La4AgAl in P4/mmm
functional: DFT-PBEsol
density of states within about 0.4 eV of the Fermi energy: 1.107 states/eV per atom